monoclinic CoAgSe2 (P21/m) by DFT-r2SCAN → interband ε2 (0.5 eV) 0.01, interband ε2 (0.75 eV) 0.14, interband ε2 (1 eV) 4.2, interband ε2 (1.25 eV) 11, interband ε2 (1.5 eV) 12, interband ε2 (2 eV) 15
tetragonal Cu2YGe2 (I4/mmm) by DFT-r2SCAN → interband ε2 (3 eV) 13, interband ε2 (5 eV) 9.4
Rh2Al9 (P21/c) by DFT-r2SCAN → interband ε2 (3 eV) 23, interband ε2 (5 eV) 8.3
Sc6GeAs2S3 (C2/m) by DFT-r2SCAN → interband ε2 (3 eV) 8.8, interband ε2 (5 eV) 7.3
tetragonal Ga5InZn (P4/mmm) by DFT-r2SCAN → interband ε2 (3 eV) 6.9, interband ε2 (5 eV) 1.4
tetragonal Ni2CaAsP (I4mm) by DFT-r2SCAN → interband ε2 (3 eV) 6.7, interband ε2 (5 eV) 6.7
trigonal Al3La9O2 (P-3m1) by DFT-r2SCAN → interband ε2 (3 eV) 6.8, interband ε2 (5 eV) 8.2
monoclinic BiAu2BaAs (P21/m) by r2SCAN+rVV10 → interband ε2 (3 eV) 13, interband ε2 (5 eV) 7.4